[HSE06 hybrid DFT] HfO2/SiO2 dielectric stack on the (001) surface of Si0.75Ge0.25 constrained in plane to the Si lattice constant, Si atom (bonded to 1 H at 1.47 Å, 2 Si at 2.31 to 2.33 Å and 1 Ge at 2.39 Å; bonded to the added H; 1.5 Å into the Si0.75Ge0.25 from the Si0.75Ge0.25/SiO2 interface at the channel's upper face) at a Si vacancy with added 4 H (charge 0; 3.0 Å into the Si0.75Ge0.25 from the Si0.75Ge0.25/SiO2 interface at the channel's upper face) in a stack (remark: one small model of the interface; the alloy is an ordered stand-in): net charge on Si from ground-state IAO population analysis = 0.05 e
[HSE06 hybrid DFT] Si3N4 capped with SiO2, Si atom (bonded to 3 O at 1.59 to 1.83 Å and 1 N at 1.67 Å; 2.5 Å from the defect's centre; 1.2 Å into the amorphous SiO2 from the interface) at an O vacancy (charge +2; 0.2 Å into the amorphous SiO2 from the interface) in a stack (remark: one small model of the interface; the defect has rebonded away from its first site): net charge on Si from ground-state IAO population analysis = 1.75 e
[HSE06 hybrid DFT] SiO2 film on (11-20)-oriented 4H-SiC, added Si atom (bonded to 3 C at 1.86 to 1.88 Å; 2.4 Å into the 4H-SiC from the interface) at Si on C's site (charge +4; 2.4 Å into the 4H-SiC from the interface) in a stack (remark: one small model of the interface; includes a wider rearrangement of the stack; atoms move off their sites): net charge on Si from ground-state IAO population analysis = 0.75 e
[HSE06 hybrid DFT] Si3N4/Al0.25Ga0.75N stack with interfaces on the polar Al0.25Ga0.75N faces, Si atom (bonded to 4 N at 1.64 to 1.81 Å; 1.6 Å from the defect's centre; 4.3 Å into the amorphous Si3N4 from the interface at the N face (000-1) of Al0.25Ga0.75N) at an N dangling bond (backed by two Si) (charge -1; 3.5 Å into the amorphous Si3N4 from the interface at the N face (000-1) of Al0.25Ga0.75N) in a stack (remark: one small model of the interface): net charge on Si from ground-state IAO population analysis = 1.44 e
[HSE06 hybrid DFT] (110)Si/SiO2 structure, Si atom (bonded to 2 O at 1.61 to 1.62 Å, 1 S at 2.11 Å and 1 Si at 2.33 Å; bonded to the added S; 1.3 Å into the amorphous SiO2 from the interface) at a Si dangling bond (backed by two O and one Si) with added SH (charge 0; 2.1 Å into the amorphous SiO2 from the interface) in a stack (remark: one small model of the interface): net charge on Si from ground-state IAO population analysis = 1.23 e
[HSE06 hybrid DFT] amorphous SiO2 on amorphous InGaZnO4 (model 2), Si atom (bonded to 4 O at 1.62 to 1.65 Å; 2.8 Å from the defect's centre; 1.1 Å into the amorphous SiO2 from the interface) at an O vacancy with added H (charge +1; 1.0 Å into the amorphous InGaZnO4 from the interface) in a stack (remark: one small model of the interface; includes a wider rearrangement of the stack): net charge on Si from ground-state IAO population analysis = 1.78 e